Computed values

According to PBE, ordered Mg0.4Zn0.6O [R3m] (under biaxial strain of -1.6% in the (0001) plane) has a perpendicular strain ε_⊥ along the (0001) normal of 1.135 %. At the optB88-vdW level, CuSbPI [P3m1] (remark: doubtful: the gap is so narrow that the bands may be crossed or inverted) shows a calculated lowest direct bandgap of 0.563 eV. At the PBE level, the vanadium tungsten nitride VWN2 [Imm2] (-2% axial strain in the [100] direction) shows a N(E) within ~0.2 eV of E_F of 0.512 states/eV per atom, a ⟨v_F⟩ of 4.038 10⁵ m/s, a total energy per atom referenced to zero strain of 7.568 meV per atom and a longitudinal stress in uniaxial tension (+) or compression (−) of -12.85 GPa. At the LDA level, the strontium hafnium zirconium oxide Sr2HfZrO6 [P21/c] (+2.4% biaxial strain in (001), no Poisson relaxation) (remark: doubtful) shows a hole eff. mass (directional harmonic avg.) of 3.721 mₑ. At the PBEsol level, ordered Hf0.75Zr0.25O2 [P-42m] (under biaxial strain of +0.5% in the (001) plane) shows an average volume per atom of 11.0 A^3/atom. At the PBE level, the strontium hafnium tin oxide Sr2HfSnO6 [I4/m] shows an effective mass of electrons of 0.39 mₑ. At the GLLB-SC level, double perovskite Cs2CuBiCl6 [Fm-3m] (at 2 GPa) shows a hole eff. mass (directional harmonic avg.) of 0.457 mₑ. At the rVV10 level, WMoSe2Te2 [P3m1] (under biaxial strain of +2.25% in the (0001) plane) shows an average volume per atom of 24.7 A^3/atom. At the LDA level, SbB2N3 [R32] (with the lattice vectors of AlB2N3) shows a N(E) within ~0.4 eV of E_F of 0.080 states/eV per atom. According to PBEsol, Hf3Ta3BC5 [Cm] (under biaxial strain of -1.6% in the (001) plane) has an average volume per atom of 11.4 A^3/atom. According to PBEsol, half-Heusler TiCoAs [F-43m] (remark: doubtful) has a hole eff. mass (directional harmonic avg.) of 1.359 mₑ. At the PET-OMat-S (machine-learned potential) level, the vanadium iron silicide V2FeSi [Fm-3m] (remark: not the ground state) shows an elastic stiffness coefficient c11 of 139.1 GPa, an elastic stiffness coefficient c12 of 230.7 GPa and an elastic stiffness coefficient c44 of 75.81 GPa. At the PBEsol level, the hafnium molybdenum oxide HfMoO5 [Pmn21] (under 6 GPa) shows an effective mass of electrons of 0.98 mₑ. According to r²SCAN, β-SiC has a relative energy vs. the P3m1 polymorph of -0.19 meV per atom. According to PBEsol, hcp Ag (remark: doubtful) has a ⟨v_F⟩ of 13.00 10⁵ m/s. According to r²SCAN, gamma-TiAl (with the lattice vectors of TiGa) has a mean nearest-neighbor separation of 2.793 Å and an average Al-site bond length (12 nearest neighbors) of 2.795 Å.